Ti3Ir [P4/mmm]; r2SCAN; density 9.027 g/cm³; avg. NN distance r$_{NN}$ 2.718 Å; length of lattice vector a 4.485 Å; lattice parameter c 3.071 Å; shortest interatomic distance involving Ir 2.718 Å
Ba$_6$SiGeO$_2$ [I$\bar{4}$2m], under uniaxial strain of -3% in the [110] direction; r2SCAN; mean transverse normal strain 0.725 %
Ce$_2$Au$_2$O$_2$TeS [Imma]; r2SCAN+SOC; net magnetization 0.11 μB/atom
CuAsSe4 [I-4]; PET-OMAD-S (machine-learned potential); volume 24.8 Å^3/atom
Co6Li2CdSi3 [Cmmm]; r2SCAN (remark: without LO-TO splitting); ω$_{max}$(Γ) 457 1/cm
NiCu$_5$Al$_4$ [P3m1]; r2SCAN; electronic density of states near the Fermi level (within about 0.2 eV) 0.421 states/eV per atom; spin polarization near E$_F$ -20.11 %; highest spin magnetic moment among all atomic sites 0.575 μ_B
Hf$_3$Cu$_4$SiGe [P$\bar{6}$]; vdW-DF-C09 (remark: doubtful: it includes the strain energy of another functional's geometry); formation energy from the elements -0.49 eV atom⁻¹
MoOBr4 [I4]; optPBE-vdW; theoretical electronic band gap 0.62 eV